{"formula": "LaSiH", "sg": "#63", "xc": "r2SCAN", "phonon mean-free-path at a normalised accumulated thermal conductivity of 0.5 at room temperature (Peierls–Boltzmann equation, r²SCAN) [nm]": 79.8, "τ_4ph⁻¹/τ_tot⁻¹ for heat-carrying modes (r2SCAN-BTE, T = 300 K) [%]": 5.2}
{"formula": "NiPdSi2", "sg": "#11", "xc": "r2SCAN", "product λ⟨ω²⟩ of EPC constant and mean square phonon frequency in r2SCAN, with any SOC correction [meV²]": 214, "α²F-weighted log-average phonon energy from r2SCAN, including any correction for SOC [meV]": 20.0}
{"formula": "ordered MgSe0.5S0.5", "sg": "#33", "case": "temperature: 300", "xc": "r2SCAN", "lattice contribution to the c-axis thermal conductivity at room temperature from Boltzmann transport theory at the r2SCAN level [W/(m·K)]": 12.09}
{"formula": "KInO2", "sg": "R-3m", "xc": "r2SCANh", "E_f [eV/atom]": -1.81}
{"formula": "Y3AlO6", "sg": "#58", "xc": "r2SCAN", "V/N [Å^3/atom]": 11.5}
{"formula": "Pd2InTe", "sg": "#187", "case": "wavelength: 633, thickness: 10", "xc": "PBEsol, from the optical spectrum", "intraband plasma energy ħω_p [eV]": 4.72}
{"formula": "In3Al5O12", "sg": "Ia-3d", "xc": "HSE06", "calculated energy gap [eV]": 4.26}
{"formula": "InAl3Te4", "sg": "P63mc", "xc": "r2SCAN", "bulk elastic modulus [GPa]": 17}